DFT results

HfZrAg (space group P4/nmm), neutral Zr vacancy, 24-atom cell, from the pure elements by DFT-r2SCAN → E_f 2.59 eV
wolframite-type MgMoO4, (010) surface, 5.7 Å slab by DFT-HSE06 → average nearest-neighbor distance ⟨dNN⟩ 1.807 angstrom, separation of the film's two opposite outermost atomic planes 4.389 angstrom, shortest nearest-neighbor distance 1.743 angstrom
MgTb (space group Pm-3m), (110) surface, 8.0 Å film by LDA (VWN) → net spin moment 3.07 μB/atom
monoclinic LaPd6Cu6 (space group #12), V_Cu^{0} center (site 2 of 2), cell size N_atoms = 26 by BEEF-vdW → D(E) averaged from about 0.4 eV below to about 0.4 eV above EF 0.324 states/eV per atom